## reaction HF + SiH$_{2}$(NH$_{2}$)(SiH$_{3}$) → SiH$_{2}$F(NH$_{2}$) + SiH$_{4}$ in aqueous solution, in pure water, 1 M undissociated molecules, continuum solvation only
PBE0-D3(BJ)/SMD//B3LYP-D4 results
remark: checked against only a few measurements; the continuum hydrates HF too weakly
free energy of reaction ΔG$_{r}$ (T = 25 °C): -132.1 kJ/mol

## aqueous reaction H3PO4 + Sc(OH)2(NHScCl2(H2O))(H2O) → ScCl2(OP(O)(OH)2)(H2O) + Sc(OH)2(NH2)(H2O), in pure water, 1 M undissociated molecules, continuum solvation only
ωB97M-V/SMD//B3LYP-D4 results
remark: checked against only a few measurements
free energy of reaction ΔG$_{r}$ (T = 25 °C): -75.1 kJ/mol
electronic energy of reaction: -78.3 kJ/mol

## reaction producing In(OH)$_{2}$(NH$_{2}$)(H$_{2}$O) plus InCl$_{2}$(OH)(H$_{2}$O) from In(OH)$_{2}$(NHInCl$_{2}$(H$_{2}$O))(H$_{2}$O) and H$_{2}$O in aqueous medium, in pure water, 1 M undissociated molecules, continuum solvation only
PBE0-D3(BJ)/SMD//B3LYP-D4 results
remark: checked against only a few measurements
free energy of reaction ΔG$_{r}$ (T = 25 °C): 16.9 kJ/mol

## reaction of [SiF$_{3}$(SiH$_{2}$BH$_{3}$)]⁻ with H$_{2}$O in water to give [SiH$_{3}$(BH$_{3}$)]⁻ and SiF$_{3}$(OH), in pure water, 1 M undissociated molecules, continuum solvation only
ωB97M-V/SMD//B3LYP-D4 results
remark: checked against only a few measurements
free energy of reaction ΔG$_{r}$ (T = 25 °C): -93.9 kJ/mol
electronic energy of reaction: -75.0 kJ/mol

## the aqueous reaction NH2OH + SiH2(OH)(GeH3) → SiH2(OH)(ONH2) + GeH4, undissociated molecules at 1 mol/L in pure water, no explicit solvent
ωB97M-V/SMD//B3LYP-D4 results
remark: checked against only a few measurements
free energy of reaction ΔG$_{r}$ (T = 25 °C): -91.1 kJ/mol
electronic energy of reaction: -88.3 kJ/mol

## the aqueous reaction HOCl + Ge(OH)(GeH3)3 → HCl + Ge(OH)(GeH3)2(OGeH3), undissociated molecules at 1 mol/L in pure water, no explicit solvent
r2SCAN-D4/SMD//B3LYP-D4 results
remark: checked against only a few measurements
free energy of reaction ΔG$_{r}$ (T = 25 °C): -275.4 kJ/mol

## aqueous reaction CH$_{3}$C(O)OOH + Si(OH)$_{3}$(Ge(SiH$_{3}$)$_{3}$) → CH$_{3}$COOH + Si(OH)$_{3}$(OGe(SiH$_{3}$)$_{3}$), in pure water, 1 M undissociated molecules, continuum solvation only
ωB97M-V/SMD//B3LYP-D4 results
remark: checked against only a few measurements
free energy of reaction ΔG$_{r}$ (T = 25 °C): -443.3 kJ/mol
electronic energy of reaction: -453.0 kJ/mol

## the aqueous reaction H3PO4 + Si(OH)3(OSi(OH)(OSi(OH)3)2) → Si(OH)(OSi(OH)3)2(OP(O)(OH)2) + Si(OH)4, undissociated molecules at 1 mol/L in pure water, no explicit solvent
PBE0-D3(BJ)/SMD//B3LYP-D4 results
remark: checked against only a few measurements
free energy of reaction ΔG$_{r}$ (T = 25 °C): 1.0 kJ/mol

## the aqueous reaction H2O2 + H4O4Si2 (SMILES O[Si]1(O)O[SiH2]O1) → Si(OH)2(OOH)(OSiH2OH), undissociated molecules at 1 mol/L in pure water, no explicit solvent
LC-ωPBE-D3(BJ)/SMD//B3LYP-D4 results
remark: checked against only a few measurements
free energy of reaction ΔG$_{r}$ (T = 25 °C): -50.7 kJ/mol

## reaction Si(CH$_{3}$)(NH$_{2}$)$_{2}$(NHSiH$_{3}$) + H$_{2}$O$_{2}$ → Si(CH$_{3}$)(NH$_{2}$)$_{2}$(OOH) + SiH$_{3}$(NH$_{2}$) in aqueous solution, in pure water, 1 M undissociated molecules, continuum solvation only
LC-ωPBE-D3(BJ)/SMD//B3LYP-D4 results
remark: checked against only a few measurements
free energy of reaction ΔG$_{r}$ (T = 25 °C): -22.3 kJ/mol

## reaction producing In(OH)$_{2}$(NH$_{2}$)(H$_{2}$O) plus InF$_{2}$Cl(H$_{2}$O) from In(OH)$_{2}$(NHInF$_{2}$(H$_{2}$O))(H$_{2}$O) and HCl in aqueous medium, in pure water, 1 M undissociated molecules, continuum solvation only
PBE0-D3(BJ)/SMD//B3LYP-D4 results
remark: checked against only a few measurements
free energy of reaction ΔG$_{r}$ (T = 25 °C): -66.9 kJ/mol

## aqueous reaction Cl2 + Si2H6 → SiH3Cl + SiH3Cl, in pure water, 1 M undissociated molecules, continuum solvation only
ωB97M-V/C-PCM//B3LYP-D4 results
remark: checked against only a few measurements
free energy of reaction ΔG$_{r}$ (T = 25 °C): -358.4 kJ/mol

## aqueous H$_{2}$O + Hf(OH)$_{3}$(NHHf(OH)$_{3}$) reaction that gives Hf(OH)$_{3}$(NH$_{2}$) + Hf(OH)$_{4}$, in pure water, 1 M undissociated molecules, continuum solvation only
DLPNO-CCSD(T)/CBS//B3LYP-D4 plus ωB97M-V/SMD solvation results
remark: checked against only a few measurements
free energy of reaction ΔG$_{r}$ (T = 25 °C): -59.2 kJ/mol

## the aqueous reaction S(O)2(OH)(OOH) + SiH(GeH3)3 → H2SO4 + Si(OH)(GeH3)3, undissociated molecules at 1 mol/L in pure water, no explicit solvent
DLPNO-CCSD(T)/CBS//B3LYP-D4 plus ωB97M-V/SMD solvation results
remark: checked against only a few measurements
free energy of reaction ΔG$_{r}$ (T = 25 °C): -427.7 kJ/mol

## aqueous reaction NH2OH + H16Si10 (SMILES [SiH2]1[SiH]2[SiH2][SiH]3[SiH2][SiH]1[SiH2][SiH]([SiH2]2)[SiH2]3) → H19NOSi10 (SMILES NO[SiH]1[SiH2][SiH]2[SiH2][SiH]([SiH3])[SiH2][SiH]([SiH2]1)[SiH2]2), in pure water, 1 M undissociated molecules, continuum solvation only
r2SCAN-D4/SMD//B3LYP-D4 results
remark: checked against only a few measurements
free energy of reaction ΔG$_{r}$ (T = 25 °C): -9.4 kJ/mol

## aqueous reaction Si(CH3)2(OSiH3)(CH=CH2) + H3PO4 → Si(CH3)2(CH=CH2)(OP(O)(OH)2) + SiH3(OH), in pure water, 1 M undissociated molecules, continuum solvation only
ωB97M-V/C-PCM//B3LYP-D4 results
remark: checked against only a few measurements
free energy of reaction ΔG$_{r}$ (T = 25 °C): 5.0 kJ/mol

## the aqueous reaction H2O + Al(OH)2(PH2)(H2O) → PH3 + Al(OH)3(H2O), undissociated molecules at 1 mol/L in pure water, no explicit solvent
ωB97M-V/SMD//B3LYP-D4 results
remark: checked against only a few measurements
free energy of reaction ΔG$_{r}$ (T = 25 °C): -95.0 kJ/mol
electronic energy of reaction: -75.9 kJ/mol

## aqueous reaction H2O + Sn(OH)(OSnOH) → Sn(OH)2 + Sn(OH)2, in pure water, 1 M undissociated molecules, continuum solvation only
ωB97M-V/C-PCM//B3LYP-D4 results
remark: checked against only a few measurements
free energy of reaction ΔG$_{r}$ (T = 25 °C): 2.7 kJ/mol

## aqueous HF + Si(OH)$_{3}$(OSc(OH)$_{2}$(H$_{2}$O)) reaction that gives Si(OH)$_{4}$ + ScF(OH)$_{2}$(H$_{2}$O), in pure water, 1 M undissociated molecules, continuum solvation only
ωB97M-V/C-PCM//B3LYP-D4 results
remark: checked against only a few measurements
free energy of reaction ΔG$_{r}$ (T = 25 °C): -39.5 kJ/mol

## the aqueous reaction H3PO4 + TiF3(OSi(OH)3) → TiF3(OP(O)(OH)2) + Si(OH)4, undissociated molecules at 1 mol/L in pure water, no explicit solvent
r2SCAN-D4/SMD//B3LYP-D4 results
remark: checked against only a few measurements
free energy of reaction ΔG$_{r}$ (T = 25 °C): 9.2 kJ/mol

## aqueous reaction HOCl + H16Si10 (SMILES [SiH2]1[SiH]2[SiH2][SiH]3[SiH2][SiH]1[SiH2][SiH]([SiH2]2)[SiH2]3) → HCl + H16OSi10 (SMILES O1[SiH2][SiH]2[SiH2][SiH]3[SiH2][SiH]1[SiH2][SiH]([SiH2]2)[SiH2]3), in pure water, 1 M undissociated molecules, continuum solvation only
LC-ωPBE-D3(BJ)/SMD//B3LYP-D4 results
remark: checked against only a few measurements
free energy of reaction ΔG$_{r}$ (T = 25 °C): -371.4 kJ/mol

## aqueous reaction H3PO4 + H4O7Si4 (SMILES O[Si]12O[SiH]3O[SiH](O[SiH](O3)O1)O2) → H7O11PSi4 (SMILES O=P(O)(O)O[Si]1(O)O[SiH]2O[SiH](O)O[SiH](O2)O1), in pure water, 1 M undissociated molecules, continuum solvation only
PBE0-D3(BJ)/SMD//B3LYP-D4 results
remark: checked against only a few measurements
free energy of reaction ΔG$_{r}$ (T = 25 °C): -56.6 kJ/mol

## reaction NH$_{2}$OH + GeH$_{3}$(GeH$_{3}$) → GeH$_{3}$(ONH$_{2}$) + GeH$_{4}$ in aqueous solution, in pure water, 1 M undissociated molecules, continuum solvation only
PBE0-D3(BJ)/SMD//B3LYP-D4 results
remark: checked against only a few measurements
free energy of reaction ΔG$_{r}$ (T = 25 °C): 24.0 kJ/mol

## aqueous reaction HF + H16GeSi9 (SMILES [SiH2]1[SiH]2[SiH2][SiH]3[SiH2][SiH]1[SiH2][SiH]([SiH2]2)[GeH2]3) → H17FGeSi9 (SMILES F[SiH]1[SiH2][SiH]2[SiH2][SiH]([GeH3])[SiH2][SiH]([SiH2]1)[SiH2]2), in pure water, 1 M undissociated molecules, continuum solvation only
ωB97M-V/SMD//B3LYP-D4 results
remark: checked against only a few measurements; the continuum hydrates HF too weakly
free energy of reaction ΔG$_{r}$ (T = 25 °C): -42.4 kJ/mol
electronic energy of reaction: -67.7 kJ/mol